Sr3Al2Ge4 [C2/m], electrons
functional: HSE06 + spin-orbit coupling
maximum power factor divided by relaxation time at 300 K: 12 ×10¹⁰ W/(m K² s)
maximum power factor divided by relaxation time at 600 K: 35 ×10¹⁰ W/(m K² s)
maximum power factor divided by relaxation time at 900 K: 58 ×10¹⁰ W/(m K² s)

K2CoSe2 [Ibam], at 300 K
functional: r²SCAN+rVV10
lattice thermal conductivity κ_L in the a direction: 1.2 W m-1 K-1
b-axis lattice thermal conductivity: 0.90 W m-1 K-1
lattice thermal conductivity along the c axis: 1.9 W m-1 K-1

AgSn2TeS3 [R-3m], holes
functional: r²SCAN + spin-orbit coupling
remark: The undoped crystal's own electrons and holes change the coefficient by 10 μV/K or more up to 10¹⁹ per cm³ at 300 K, up to 10²⁰ at 600 K and up to 10²¹ at 900 K, and the second set's often at heavier doping and lower temperature too. Those values, of which some even have their sign reversed, hang on the gap, and on giving electrons and holes the same relaxation time. r2SCAN usually makes a gap too narrow. HSE06 gives these bands a gap of 0.49 eV
maximum power factor divided by relaxation time at 300 K: 17 ×10¹⁰ W/(m K² s)
maximum power factor divided by relaxation time at 600 K: 26 ×10¹⁰ W/(m K² s)
maximum power factor divided by relaxation time at 900 K: 24 ×10¹⁰ W/(m K² s)

monoclinic CaSnAs2O8 [C2/m], holes
functional: r²SCAN + spin-orbit coupling
Seebeck coefficient S at T = 600 K and doping concentration 1e+18 cm⁻³: 761 μV/K
Seebeck coefficient S at T = 600 K and doping concentration 1e+19 cm⁻³: 562 μV/K
Seebeck coefficient S at T = 600 K and doping concentration 1e+20 cm⁻³: 364 μV/K
Seebeck coefficient S at T = 600 K and doping concentration 1e+21 cm⁻³: 167 μV/K

monoclinic Y13Gd3O24 [C2], T/K = 600
functional: r2SCAN meta-GGA
phonon frequency below which 50% of the heat is carried for a grain size of 100 nm: 65 cm-1
phonon frequency below which 90% of the heat is carried for a grain size of 100 nm: 150 cm-1

monoclinic Ba2CaB2O6 [C2/m], holes
functional: r²SCAN + spin-orbit coupling
Seebeck coefficient S at T = 300 K and doping concentration 1e+18 cm⁻³: 700 μV/K
Seebeck coefficient S at T = 300 K and doping concentration 1e+19 cm⁻³: 502 μV/K
Seebeck coefficient S at T = 300 K and doping concentration 1e+20 cm⁻³: 307 μV/K
Seebeck coefficient S at T = 300 K and doping concentration 1e+21 cm⁻³: 138 μV/K

o-MnTbO3, T/K = 600
functional: r²SCAN+U
phonon frequency below which 50% of the heat is carried: 69 cm-1
phonon frequency below which 90% of the heat is carried: 400 cm-1

trigonal HgO [P3_221]
functional: r2SCAN meta-GGA
powder SHG coefficient: 9.26 pm/V
maximum SHG coefficient d for parallel pump and harmonic polarizations: 13.4 pm/V
Miller δ: 0.088 pm/V

pyrochlore Sn2Eu2O7, T/K = 600
functional: r2SCAN meta-GGA
phonon frequency below which 50% of the heat is carried for a grain size of 100 nm: 63 cm-1
phonon frequency below which 90% of the heat is carried for a grain size of 100 nm: 228 cm-1

trigonal ZnCdSeS [P3m1]
functional: r2SCAN meta-GGA
optical dielectric constant: 6.01
ε_ion: 3.63
RI: 2.45
birefringence Δn: 0.052
reflectance R (hν < E_g): 0.177
electronic part of the polarisability (α_el): 14.3 Å³ per formula unit

Cs2PdSb2 [Cmcm], at 300 K
functional: r²SCAN+rVV10
lattice component of thermal conductivity (κ_l): 0.38 W m-1 K-1
monoisotopic lattice thermal conductivity: 0.38 W m-1 K-1
phonon thermal conductivity for a grain size of 100 nm: 0.33 W m-1 K-1
lattice thermal diffusivity: 0.36 mm²/s
C_V per unit volume: 1.06 MJ/(m³ K)
C_v-weighted anharmonic phonon linewidth as % of frequency: 6.0

triclinic CaSi2O5
functional: r2SCAN meta-GGA
frequency of the strongest Raman-active phonon: 651 cm-1
% of total integrated Raman intensity in the dominant peak: 8
Raman efficiency of the strongest peak: 7.9 ×10⁻⁹ per cm per sr
total Raman efficiency S_tot: 96 ×10⁻⁹ per cm per sr
⟨ε_∞⟩: 3.05

orthorhombic ZnLa2O4 [Pnma], T/K = 600
functional: r2SCAN meta-GGA
phonon frequency below which 50% of the heat is carried for a grain size of 100 nm: 50 cm-1
phonon frequency below which 90% of the heat is carried for a grain size of 100 nm: 167 cm-1

wurtzite-kesterite ZnCu2SiS4
functional: r2SCAN meta-GGA
hole Fröhlich mass: 1.5 mₑ
Frohlich mass (electron): 0.24 mₑ

rhombohedral HfSe2 [R-3m]
functional: r²SCAN+rVV10
root-mean-square displacement of Hf along one axis at 298 K: 0.103 Å
root-mean-square displacement of Se along one axis at 298 K: 0.098 Å

triclinic Ca3SiO4Br2 [P-1]
functional: r2SCAN meta-GGA
static dielectric constant ε_0: 12.4

Zn4MnSe5 [Cm]
functional: r²SCAN and PBEsol+U
remark: signs depend on the cell's orientation
piezoelectric coefficient d11: 0.4 pC/N
piezoelectric coefficient d12: 0.1 pC/N
piezoelectric coefficient d13: -0.4 pC/N
piezoelectric coefficient d15: 0.2 pC/N
piezoelectric coefficient d24: -0.9 pC/N
piezoelectric coefficient d26: -0.3 pC/N

CaCoOS [P63mc]
functional: r²SCAN and HSE06
frequency of the strongest IR mode: 372 cm-1
absolute infrared intensity of the most intense band: 694 km/mol
sum of IR intensities: 1839 km/mol
maximum polar-mode LO frequency ω_LO: 658 cm-1

K2SnAs2S6 [P-3], electrons
functional: r²SCAN + spin-orbit coupling
Seebeck coefficient S at T = 300 K and doping concentration 1e+18 cm⁻³: -420 μV/K
Seebeck coefficient S at T = 300 K and doping concentration 1e+19 cm⁻³: -229 μV/K
Seebeck coefficient S at T = 300 K and doping concentration 1e+20 cm⁻³: -80 μV/K
Seebeck coefficient S at T = 300 K and doping concentration 1e+21 cm⁻³: -19 μV/K

CsB3O5 [P212121], holes
functional: HSE06 + spin-orbit coupling
remark: The holes are so heavy that they may hop rather than move in bands, which the calculation assumes
Seebeck coefficient S at T = 300 K and doping concentration 1e+18 cm⁻³: 760 μV/K
Seebeck coefficient S at T = 300 K and doping concentration 1e+19 cm⁻³: 562 μV/K
Seebeck coefficient S at T = 300 K and doping concentration 1e+20 cm⁻³: 364 μV/K
Seebeck coefficient S at T = 300 K and doping concentration 1e+21 cm⁻³: 170 μV/K

hexagonal Zn5Ca [P6/mmm]
functional: r2SCAN meta-GGA
mean CLTE (100 K): 15.9 ppm/K
mean CLTE (200 K): 20.0 ppm/K
mean CLTE (300 K): 21.0 ppm/K
mean CLTE (400 K): 22.0 ppm/K
mean CLTE (500 K): 22.0 ppm/K
mean CLTE (700 K): 22.0 ppm/K

BaP3 [P21/c], holes
functional: HSE06 + spin-orbit coupling
Seebeck coefficient S at T = 300 K and doping concentration 1e+18 cm⁻³: 629 μV/K
Seebeck coefficient S at T = 300 K and doping concentration 1e+19 cm⁻³: 432 μV/K
Seebeck coefficient S at T = 300 K and doping concentration 1e+20 cm⁻³: 249 μV/K
Seebeck coefficient S at T = 300 K and doping concentration 1e+21 cm⁻³: 94 μV/K

monoclinic FeCuLa2O6 [P2_1/c]
functional: HSE06 hybrid DFT
optical dielectric constant: 8.17
RI: 2.86
birefringence Δn: 0.065
reflectance R (hν < E_g): 0.232
electronic part of the polarisability (α_el): 19.9 Å³ per formula unit

tetragonal NdNaO2 [I4_1/amd]
functional: r2SCAN meta-GGA
root-mean-square displacement of Na along one axis at 0 K: 0.072 Å
root-mean-square displacement of Nd along one axis at 0 K: 0.032 Å
root-mean-square displacement of O along one axis at 0 K: 0.059 Å